First-principles data

ZnSe (space group F-43m), S on Se's site at the intrinsic stacking fault on (111), charge 0 by HSE06 on r²SCAN geometries (remark: not checked against measurements) -> segregation energy at the site closest to the fault plane (negative = bound) 0.001 eV, minimum segregation energy among sites near the fault, negative if attractive 0.001 eV
Si2Ti (space group Fddd), free-standing 1.24 nm thick (010) film, a < b < c, 18 atomic layers thick, both surfaces Si-terminated, cut 0.72 Å above the next Ti plane by RPBE on rescaled r²SCAN geometries (remark: this method missed its lab check on elements' work functions) -> WF 4.34 eV
a-InGaZnO4 cooled at a rate of 3 × 10¹² K/s, O atom (bonded to 2 In, 1 Ga and 1 Zn at 1.93 to 2.22 Å), defect-free, melt-quenched sample 2 by HSE06 on r²SCAN geometries (remark: such values missed their lab check; a learned potential made the glass) -> ¹⁷O NMR quadrupolar coupling parameter C_Q 2.61 MHz
hydroxylated (-111)-oriented monoclinic HfO2 surface with 2.3 × 10¹⁴ terminal OH, 2.3 × 10¹⁴ bridging OH and 2.3 × 10¹⁴ H2O per cm², band of the free O-H stretch of hydrogen-bonded OH2 bonded to Hf (3 modes per cell), 1.3 nm² surface cell by rev-vdW-DF2 (remark: such values missed their lab check in r2SCAN+rVV10) -> mean harmonic wavenumber weighted by IR intensity 3590 cm-1
*CH3NH2 → *CH3 + *NH2 on the Al-terminated (110) facet of Al3Ta by harmonic transition-state theory on rev-vdW-DF2 (remark: this method missed its lab check on barriers) -> log10 of the forward rate constant in s⁻¹ at 200 °C -4.2, log10 of the forward rate constant in s⁻¹ at 300 °C -0.9, log10 of the forward rate constant in s⁻¹ at 400 °C 1.4, log10 of the site-normalized backward rate constant in s⁻¹ at unit coverages, 300 °C -9.7, log10 of the reactive sticking coefficient at 300 °C -8.5
bare Ru(0001) slab, N atom (in C2H6N; bonded to 2 C, and to 2 Ru of the surface) of the adsorbed product of the step SiMe3(NMe2) → SiMe3* + NMe2*, surface coverage 0.99 nm⁻² by PBEsol ΔSCF on r²SCAN+rVV10 geometries (remark: not checked against measurements; the product may have lower forms) -> N 1s core-level shift vs. N bound to 2 C and Si in gas-phase DMATMS after adding the work function of the adsorbate-free surface -0.08 eV
a-SiO2 slab with 4.1 surface OH per nm², reaction O-H* + Hf(NMe2)4 → O-Hf(NMe2)3* + HNMe2 (Hf(NMe2)4 = tetrakis(dimethylamido)hafnium) at a full inhibitor layer of butyltrihydroxysilane (bound by Si(nBu)(OH)3 + H* → SiC4H11O2* + H2O; 2.8 per nm²), surface cell area 1.45 nm² by rev-vdW-DF2//r²SCAN+rVV10 (remark: not checked against measurements; one patch of a glass that a learned potential made; the separated products may be too high; the slab has a lower form) -> ΔE, separated reactants → separated products -0.71 eV
Ni adatom on Ni/Si-terminated fluorite NiSi2(331), ideal bulk truncation, energetically most favorable termination by RPBE + transition-state theory with r²SCAN vibrations (remark: the same calculation in r2SCAN missed its lab check on pure metals' adatoms; which defect holds an off-stoichiometry is unsure; a lower path may exist; this ideal face wouldn't be stable in equilibrium) -> base-10 logarithm of the surface mass-transport coefficient δD in cm³ s⁻¹ in the [-110] direction at 100 °C, stoichiometric material -38.8, base-10 logarithm of the surface mass-transport coefficient δD in cm³ s⁻¹ in the [-110] direction at 300 °C, stoichiometric material -28.3, base-10 logarithm of the surface mass-transport coefficient δD in cm³ s⁻¹ in the [-110] direction at 400 °C, stoichiometric material -25.5
HCl/wz-ZnO(10-10) adsorption system (0.7 molecules nm⁻², initially bare surface), 1.34 nm² supercell by HSE06//r²SCAN+rVV10 -> modification-induced vacuum level shift, measured against the potential deep inside the slab 0.14 eV
aqueous equilibrium [HfCl(OH)(H2O)6]²⁺ + Cl⁻ + H⁺ ⇌ [HfCl2(H2O)5]²⁺ + 2 H2O by PBE0-D3(BJ)/SMD//B3LYP-D4 with 12 explicit outer waters (remark: not checked against measurements, and ωB97M-V/SMD's mean absolute error on binding constants is 1.8 log units) -> decimal logarithm of the equilibrium constant K at 25 °C 1.0
all-amorphous HfO2-on-In2O3 stack, O atom (bonded to 1 H at 0.98 Å and 2 In at 2.05 to 2.15 Å; bonded to the added H; 2.9 Å into the amorphous In2O3 from the interface) at an O vacancy with added 2 H (charge +4; 0.3 Å into the amorphous In2O3 from the interface) in a stack by HSE06 (remark: one small model of the interface; includes a wider rearrangement of the stack; atoms move off their sites; the passivant doesn't stay bonded at the defect) -> ground-state intrinsic atomic orbital (IAO) charge on the oxygen atom -0.76 e
single Si vacancy in the near-interface region of Si4O5N2 on (001)-oriented Si, d = 8.9 Å into Si from interface 2, 4 bonded Si neighbours by TASK (remark: one site in one model; a nearby site is lower; a lower state of another sort isn't counted; the defect moves or rebonds away from this site; the same calculation in HSE06 missed its lab check) -> trap energy E_T − E_V for the -1/-2 transition, referenced to the Si valence band 0.81 eV
In-Ga-Zn oxide (amorphous, 1:3:2 metal atomic ratio), O atom (bonded to 3 Ga; 2.72 Å from the defect) at an O vacancy holding two H (charge 0; as two H on metals; the missing O was bonded to 2 Ga and 1 Zn; nearest metals Ga at 1.7 Å, Zn at 2.0 Å, Ga at 2.0 Å, Ga at 3.1 Å and In at 3.4 Å) by LAK on r²SCAN geometries (remark: such values missed their lab check; a learned potential made the glass) -> ¹⁷O NMR quadrupolar coupling parameter C_Q 5.19 MHz
AlH3 adsorbed on Al-terminated γ-TiAl(110) by optB88-vdW//rev-vdW-DF2 (remark: the same calculation in rev-vdW-DF2 missed its lab check on binding energies) -> harmonic ΔG_ads at 200 °C, 10 Pa -0.71 eV, harmonic ΔG_ads at 300 °C, 10 Pa -0.47 eV, harmonic ΔG_ads at 400 °C, 10 Pa -0.23 eV
Si (Fd-3m) with Ge on 0.781% of the Si sites (3.9×10²⁰ cm⁻³), periodic array of neutral dopants, at the undoped r2SCAN lattice, no spin-orbit coupling by r2SCAN (remark: not checked against measurements) -> number of free carriers per dopant atom in the host bands 0.00
adsorbed atomic H on Si-terminated Mo3Si(110) precovered with 7.4 × 10¹⁴ Br atoms/cm², supercell area of 1.35 nm² by r²SCAN+rVV10//rev-vdW-DF2 (remark: the same calculation in rev-vdW-DF2 missed its lab check on clean surfaces) -> formation energy relative to H2(g) -0.20 eV, E_ads − E_ads(clean surface), positive if weaker -0.05 eV
the gas-phase protolysis TiI4 + (CH3)2NNH2 → Ti(CH3N(CH3)NH)I3 + HI by ωB97M-V//ωB97X-D3(BJ) (remark: this method missed its lab check on transition metals' reaction enthalpies) -> enthalpy change of the reaction at 298 K -26.4 kJ mol⁻¹, Gibbs free energy of reaction at 100 °C and 1 bar -24.2 kJ mol⁻¹, Gibbs free energy of reaction at 200 °C and 1 bar -23.9 kJ mol⁻¹, Gibbs free energy of reaction at 300 °C and 1 bar -23.8 kJ mol⁻¹, Gibbs free energy of reaction at 400 °C and 1 bar -23.9 kJ mol⁻¹
a-Al2O3 slab with 7.2 surface OH per nm², reaction Mo(CO)6 → Mo(CO)5* + CO at a full inhibitor layer of 1-octanethiol (bound by OctSH + OH* → C8H17S* + H2O; 4.5 per nm²), less one molecule per cell,, A = 1.11 nm², P = 10 Pa by transition-state theory on ωB97M-V//r²SCAN+rVV10 (remark: not checked against measurements; from a constrained structure, not a true saddle; one patch of a glass that a learned potential made; the final products' energy is unknown; the slab has a lower form; with estimated vibrations) -> log10 of net reaction events per site per second at 150 °C, disregarding competing reactions -49.3, log10 of net reaction events per site per second at 250 °C, disregarding competing reactions -40.0, log10 of net reaction events per site per second at 350 °C, disregarding competing reactions -33.6
electron-induced loss of a singly charged oxygen cation from gas-phase LaOF leaving neutral LaF and 2 free electrons by r²SCAN-D4//ωB97X-D3(BJ) (remark: not checked against measurements) -> thermochemical threshold E_th(0 K) 21.04 eV
Si(100) 2×1 with both atoms of every dimer bearing one F, etch step (*Si)2(*SiF)GeF + HF(g) → (*Si)(*SiF)GeF2 + *SiH (HF breaking the Ge-Si back bond; Ge in place of the reacting Si atom), 1.18 nm² supercell by r²SCAN+rVV10 -> product-state length of the new Ge-F bond 1.73 Å, product-state length of the new Si-H bond 1.48 Å
In-Ga-Zn oxide (amorphous, 2:1:1 metal atomic ratio), Zn atom (bonded to 5 O; to 4 O without the defect; 3.60 Å from the defect) at an O vacancy holding one H (charge -1; as H on metal; the missing O was bonded to 3 In and 1 Zn; nearest metals In at 2.0 Å, In at 2.1 Å, Zn at 2.3 Å, In at 2.5 Å and Zn at 3.3 Å) by HSE06 on r²SCAN geometries (remark: such values missed their lab check; a learned potential made the glass; it may ionize in a larger cell; metals trap two of the electrons, and in HSE06 such forms are almost never as stable as charge +1; includes a lasting rearrangement of the glass) -> electric quadrupole interaction constant C_Q(⁶⁷Zn) 21.2 MHz
gaseous InMe2(AsH3)⁺, singlet, cation of: (arsine)dimethylindium by ωB97X-D3(BJ) -> ZPE 2.631 eV
H-terminated Ge(111) (one H per surface Ge atom), etch step (*Ge)3GeH + NH3(g) → (*Ge)2GeH(NH2) + *GeH (NH3 breaking the Ge-Ge back bond), cell area 1.25 nm² by transition-state theory on HSE06-D3(BJ)//r²SCAN+rVV10 with a ωB97M-V cluster correction (remark: r2SCAN+rVV10 missed its lab check on barriers) -> log10 reaction rate (s⁻¹ per free site, from gas, 1 Torr, 25 °C) -31.2, log10 reaction rate (s⁻¹ per free site, from gas, 1 Torr, 250 °C) -16.7, log10 reaction rate (s⁻¹ per free site, from gas, 1 Torr, 600 °C) -8.8, log10 of the rate constant in s⁻¹ for reaction from the adsorbed state at 25 °C -25.0
In-Ga-Zn oxide (amorphous, 1:4:1 metal atomic ratio), Ga atom (bonded to 4 O at 1.82 to 1.88 Å), defect-free, melt-quenched sample 2 by r²SCAN with semicore states (remark: such values missed their lab check; a learned potential made the glass) -> NQCC C_Q for Ga-71 15.8 MHz